Computed values

Crystal  Space group  System  Functional  ΔE_sub [eV]
monoclinic Cl1 Cs1 F2  C2/m, #12  S_Cl, 1 in 8  DFT-PBEsol  1.0